Computed values

Within r2SCAN, B_{Si} (site 1 of 2) in MoSi7C8 in I-4m2, tetragonal (substituted fraction x = 1/14) is found to have a substitutional energy of 1.01 eV.
Within r2SCAN, Sb_{Sn} in Sr2SnF8 in C2/m, monoclinic (substituted fraction x = 1/4) (remark: doubtful: two programs disagree under PBEsol) is found to have a substitutional energy of 2.48 eV.